Ti3Ge [I-4], u: 4.1, double counting: fixed, bands: r2scan, kelvin: 600 | r2SCAN+DMFT at 600 K with U = 4.1 eV and a fixed double counting, paramagnetic | paramagnet's gap by DMFT: 0.0 eV | mass enhancement by DMFT: 1.21 | electronic heat capacity coefficient γ by DMFT, per formula unit: 11.0 mJ/(mol K²) | paramagnet's largest lasting local moment along one axis by DMFT: 0.16 μB | largest instantaneous local moment along one axis by DMFT: 1.63 μB
AlC2Cr3 [P63/mmc, no. 194] | PBEsol+DMFT at 600 K with a fixed double counting, paramagnetic | paramagnet's gap by DMFT: 0.0 eV | mass enhancement by DMFT: 1.80 | electronic heat capacity coefficient γ by DMFT, per formula unit: 33.2 mJ/(mol K²) | instantaneous local moment by DMFT: 2.088 μB | lasting local moment by DMFT: 0.78 μB
Ti2NbTl [P4/mmm] | PBEsol+DMFT at 600 K with a fixed double counting, paramagnetic | paramagnet's gap by DMFT: 0.0 eV | mass enhancement by DMFT: 1.17 | electronic heat capacity coefficient γ by DMFT, per formula unit: 11.4 mJ/(mol K²) | largest instantaneous local moment along one axis by DMFT: 1.74 μB | paramagnet's largest lasting local moment along one axis by DMFT: 0.12 μB
CoITm [P-3m1, no. 164], double counting: following, kelvin: 600 | r2SCAN+DMFT at 600 K, paramagnetic (remark: 4f levels left out) | paramagnet's gap by DMFT: 0.0 eV
Mo11Ta5 [Pm, no. 6] | r2SCAN+DMFT at 600 K with a fixed double counting, paramagnetic | paramagnet's gap by DMFT: 0.0 eV | mass enhancement by DMFT: 1.05 | electronic heat capacity coefficient γ by DMFT, per formula unit: 17.5 mJ/(mol K²) | instantaneous local moment by DMFT: 1.731 μB | lasting local moment by DMFT: 0.08 μB
Fe5B6 [Cmmm], u: 6.6, j: 0.41, double counting: fixed, bands: pbesol, kelvin: 600 | PBEsol+DMFT at 600 K with U = 6.6 eV, J = 0.41 eV and a fixed double counting, paramagnetic | paramagnet's gap by DMFT: 0.0 eV | mass enhancement by DMFT: 1.70 | electronic heat capacity coefficient γ by DMFT, per formula unit: 58.4 mJ/(mol K²) | paramagnet's largest lasting local moment along one axis by DMFT: 0.54 μB | largest instantaneous local moment along one axis by DMFT: 1.67 μB
Mn6Si6Zr [P6/mmm, no. 191] | r2SCAN+DMFT at 600 K with a fixed double counting, paramagnetic | paramagnet's gap by DMFT: 0.0 eV | largest instantaneous local moment along one axis by DMFT: 2.16 μB
Ti3InN [Pm-3m] | PBEsol+DMFT at 600 K with a fixed double counting, paramagnetic | paramagnet's gap by DMFT: 0.0 eV | mass enhancement by DMFT: 1.34 | electronic heat capacity coefficient γ by DMFT, per formula unit: 14.8 mJ/(mol K²) | largest instantaneous local moment along one axis by DMFT: 1.62 μB | paramagnet's largest lasting local moment along one axis by DMFT: 0.30 μB